Task: estimate the G₀W₀@r2SCAN (with r2SCAN's spin-orbit coupling added) result for Li6InN3 (Cc).
Answer: calculated E_g^dir (G0W0+SOC) 2.96 eV and calculated ΔE_g (direct minus fundamental, SOC-corrected G0W0) 0.00 eV

Task: estimate the G₀W₀@r2SCAN (with r2SCAN's spin-orbit coupling added) result for CdAu2O4 (I41/a).
Answer: calculated E_g^dir (G0W0+SOC) 2.89 eV and calculated ΔE_g (direct minus fundamental, SOC-corrected G0W0) 0.00 eV

Task: estimate the G₀W₀@r2SCAN (with r2SCAN's spin-orbit coupling added) result for Cd5OS4 (I-4m2).
Answer: calculated E_g^dir (G0W0+SOC) 1.89 eV and calculated ΔE_g (direct minus fundamental, SOC-corrected G0W0) 0.00 eV

Q: What does G₀W₀@r2SCAN (with r2SCAN's spin-orbit coupling added) give for SrCa4O5 (I4/m)?
A: The calculated E_g^dir (G0W0+SOC) is 6.33 eV and the calculated ΔE_g (direct minus fundamental, SOC-corrected G0W0) is 0.09 eV.